Formula; Symmetry; Functional; Electron velocity at the Fermi level [10⁵ m/s]
hexagonal Ta₂V₃Ga; #194; r2SCAN; 2.53
TiCu4; I4/m; r2SCAN; 3.40
orthorhombic PaUCo₂; #17; r2SCAN; 1.82
tetragonal Sc₂ZrSi₂; #127; r2SCAN; 2.75
tetragonal Sc₂RuIn; #123; r2SCAN; 6.70
hexagonal PaPtCd; #189; r2SCAN; 2.48
orthorhombic Y₃Zn₁₁; #71; r2SCAN; 5.29
orthorhombic La₄Pt₂Au; #43; r2SCAN; 1.57
hexagonal Y₃Pa₂Ir₃; #193; r2SCAN; 1.65
orthorhombic Ca₂LaPd; #62; r2SCAN; 1.95
tetragonal Zr₃Ir; #121; r2SCAN; 1.83